{"formula": "N6NpSr3Th2", "sg": "C2/m, #12", "xc": "DFT (r2SCAN)", "effective density of states in the valence band at room temperature [cm⁻³]": 1.2e+20, "spacing between the uppermost valence band and the next one of like spin [eV]": 0.03, "splitting between the highest spin-up and highest spin-down valence states [eV]": 0.88}
{"formula": "Cl2F4Na2Tc", "sg": "C2/m, #12", "xc": "DFT (r2SCAN)", "effective density of states in the valence band at room temperature [cm⁻³]": 1.1e+20, "spacing between the uppermost valence band and the next one of like spin [eV]": 0.24, "splitting between the highest spin-up and highest spin-down valence states [eV]": 0.86}
{"formula": "SrCmVO4", "sg": "Aem2, #39", "xc": "r2SCAN+U", "effective density of states in the valence band at room temperature [cm⁻³]": 3.8e+20, "spacing between the uppermost valence band and the next one of like spin [eV]": 0.00, "splitting between the highest spin-up and highest spin-down valence states [eV]": 1.73}
{"formula": "Mg2S8Sc3Ti", "sg": "R-3m, #166", "xc": "DFT (r2SCAN)", "effective density of states in the valence band at room temperature [cm⁻³]": 4.3e+20, "spacing between the uppermost valence band and the next one of like spin [eV]": 1.56, "splitting between the highest spin-up and highest spin-down valence states [eV]": 1.39}
{"formula": "Cl6CsPdSc", "sg": "P312, #149", "xc": "r2SCAN+rVV10", "effective density of states in the valence band at room temperature [cm⁻³]": 6.5e+20, "spacing between the uppermost valence band and the next one of like spin [eV]": 0.00, "splitting between the highest spin-up and highest spin-down valence states [eV]": 0.76}
{"formula": "BeCsF6Gd", "sg": "P2_1/m, #11", "xc": "DFT (r2SCAN)", "effective density of states in the valence band at room temperature [cm⁻³]": 1.5e+21, "spacing between the uppermost valence band and the next one of like spin [eV]": 0.00, "splitting between the highest spin-up and highest spin-down valence states [eV]": 0.20}
{"formula": "Na2LiMnF6", "sg": "P21/c", "xc": "r2SCAN+U", "effective density of states in the valence band at room temperature [cm⁻³]": 2.6e+20, "spacing between the uppermost valence band and the next one of like spin [eV]": 0.00, "splitting between the highest spin-up and highest spin-down valence states [eV]": 2.43}
{"formula": "Cl6IMnRb", "sg": "Cm, #8", "xc": "r2SCAN+U+rVV10", "effective density of states in the valence band at room temperature [cm⁻³]": 3.8e+20, "spacing between the uppermost valence band and the next one of like spin [eV]": 0.00, "splitting between the highest spin-up and highest spin-down valence states [eV]": 0.02}
{"formula": "Br6CsSnTi", "sg": "C2, #5", "xc": "r2SCAN+U+rVV10", "effective density of states in the valence band at room temperature [cm⁻³]": 4e+20, "spacing between the uppermost valence band and the next one of like spin [eV]": 0.29, "splitting between the highest spin-up and highest spin-down valence states [eV]": 0.24}
{"formula": "Br6RbSrTi", "sg": "Cc, #9", "xc": "r2SCAN+U+rVV10", "effective density of states in the valence band at room temperature [cm⁻³]": 2.5e+20, "spacing between the uppermost valence band and the next one of like spin [eV]": 0.00, "splitting between the highest spin-up and highest spin-down valence states [eV]": 1.07}
{"formula": "vanadium(III) fluoride", "sg": "I4_1/a, #88", "xc": "r2SCAN+U", "effective density of states in the valence band at room temperature [cm⁻³]": 1.6e+20, "spacing between the uppermost valence band and the next one of like spin [eV]": 0.16}
{"formula": "Cl6CsKNb", "sg": "P-31c, #163", "xc": "r2SCAN+rVV10", "effective density of states in the valence band at room temperature [cm⁻³]": 3.4e+20, "spacing between the uppermost valence band and the next one of like spin [eV]": 0.00, "splitting between the highest spin-up and highest spin-down valence states [eV]": 2.53}
{"formula": "Ca3NiTiO6", "sg": "R-3c", "xc": "r2SCAN+U", "effective density of states in the valence band at room temperature [cm⁻³]": 1e+21, "spacing between the uppermost valence band and the next one of like spin [eV]": 0.00, "splitting between the highest spin-up and highest spin-down valence states [eV]": 0.05}
{"formula": "AmF7K2", "sg": "C2/c, #15", "xc": "DFT (r2SCAN)", "effective density of states in the valence band at room temperature [cm⁻³]": 1.2e+21, "spacing between the uppermost valence band and the next one of like spin [eV]": 0.00, "splitting between the highest spin-up and highest spin-down valence states [eV]": 0.24}
{"formula": "Fr2AgCmF6", "sg": "Fm-3m, #225", "xc": "DFT (r2SCAN)", "effective density of states in the valence band at room temperature [cm⁻³]": 6.3e+20, "spacing between the uppermost valence band and the next one of like spin [eV]": 0.00, "splitting between the highest spin-up and highest spin-down valence states [eV]": 0.39}
{"formula": "cesium superoxide", "sg": "C2/m, #12", "xc": "DFT (r2SCAN)", "effective density of states in the valence band at room temperature [cm⁻³]": 2.1e+20, "splitting between the highest spin-up and highest spin-down valence states [eV]": 0.57}
{"formula": "CsNpS3Zn", "sg": "Cmcm, #63", "xc": "r2SCAN+rVV10", "effective density of states in the valence band at room temperature [cm⁻³]": 1.4e+20, "spacing between the uppermost valence band and the next one of like spin [eV]": 0.00, "splitting between the highest spin-up and highest spin-down valence states [eV]": 2.31}
{"formula": "CdCl8Li2Pu", "sg": "P2/m, #10", "xc": "r2SCAN+rVV10", "effective density of states in the valence band at room temperature [cm⁻³]": 1.8e+20, "spacing between the uppermost valence band and the next one of like spin [eV]": 0.07, "splitting between the highest spin-up and highest spin-down valence states [eV]": 0.24}
{"formula": "K3Sc3USe8", "sg": "R-3m", "xc": "r2SCAN+rVV10", "effective density of states in the valence band at room temperature [cm⁻³]": 2.7e+19, "spacing between the uppermost valence band and the next one of like spin [eV]": 0.42, "splitting between the highest spin-up and highest spin-down valence states [eV]": 1.08}
{"formula": "BiNpO6Sc", "sg": "P-31c, #163", "xc": "DFT (r2SCAN)", "effective density of states in the valence band at room temperature [cm⁻³]": 5.2e+20, "spacing between the uppermost valence band and the next one of like spin [eV]": 0.00, "splitting between the highest spin-up and highest spin-down valence states [eV]": 0.09}
{"formula": "Ag3F6I2U", "sg": "C2/m, #12", "xc": "r2SCAN+U", "effective density of states in the valence band at room temperature [cm⁻³]": 7e+19, "spacing between the uppermost valence band and the next one of like spin [eV]": 0.11, "splitting between the highest spin-up and highest spin-down valence states [eV]": 0.00}
{"formula": "CrLi4O6V", "sg": "C2, #5", "xc": "r2SCAN+U", "effective density of states in the valence band at room temperature [cm⁻³]": 4.3e+20, "spacing between the uppermost valence band and the next one of like spin [eV]": 0.08, "splitting between the highest spin-up and highest spin-down valence states [eV]": 1.28}
{"formula": "Na2Cr2USe6", "sg": "C2/m", "xc": "DFT (r2SCAN)", "effective density of states in the valence band at room temperature [cm⁻³]": 1.1e+20, "spacing between the uppermost valence band and the next one of like spin [eV]": 0.08, "splitting between the highest spin-up and highest spin-down valence states [eV]": 0.79}
{"formula": "As2CsNpO8", "sg": "P-3, #147", "xc": "DFT (r2SCAN)", "effective density of states in the valence band at room temperature [cm⁻³]": 1.1e+21, "spacing between the uppermost valence band and the next one of like spin [eV]": 0.35, "splitting between the highest spin-up and highest spin-down valence states [eV]": 1.04}